a-SiO<sub>2</sub> functionalized with OH at 4.1 groups/nm², Si atom (in H3OSi; bonded to 2 H and O, and to O of the surface) of the adsorbed product of the step O-SiH2I* + H2O → O-SiH2(OH)* + HI (earlier: SiH2I2 binds at O-H and loses I as HI), surface coverage 0.69 nm⁻²
functional: r2SCAN on r2SCAN+rVV10 geometries
remark: one small patch, and a learned potential made the glass; the surface is metastable, as it has a lower form; the product may have lower forms
Bader charge on Si in the ground state: 2.94 e
QTAIM charge of Si in the presence of the core hole, including the hole's charge: 2.63 e
Bader electrons gained by the adsorbate upon core-hole creation (overestimates the charge transfer): 0.24

Si(100)-(2×1):F with F–Si–Si–F dimers, surface Si atom (bonded to F and 2 Si, and to Cl of the adsorbate; 1.5 Å below the adsorbate-free surface's top heavy atom; one of 2 alike) beside reacted Cl2 (split into 2 × Cl (on Si)), surface coverage 0.85 nm⁻²
functional: r2SCAN on r2SCAN+rVV10 geometries
remark: other products may be lower
Bader charge on Si in the ground state: 1.28 e
QTAIM charge of Si in the presence of the core hole, including the hole's charge: 0.61 e
spread of the Si 2p3/2 initial-state shifts across like atoms (highest minus lowest): 0.12 eV